DFT results

Crystal, Symmetry, Theory, Remark, Highest zone-center phonon frequency [cm-1]
Bi4Te2Se, R-3m, SevenNet-0 (machine-learned potential), without LO-TO splitting, 132
InGaSSe, P-3m1, PBE+D3(BJ), without LO-TO splitting, 315
MgCdZn2O4, P3m1, GGA-PBE, without LO-TO splitting, 579
Ba2PtAuAs2, P-6m2, SevenNet-0 (machine-learned potential), without LO-TO splitting, 140
ordered InP0.5Sb0.5, P3m1, PET-MAD-S 1.6 (machine-learned potential), without LO-TO splitting, 293
AgAl6, R-3, GGA-PBEsol, without LO-TO splitting, 293
FeCoPtNi, P4mm, LDA, without LO-TO splitting, 270
Zn5S2Se2Te, I-4m2, Stillinger-Weber (force field), without LO-TO splitting, 443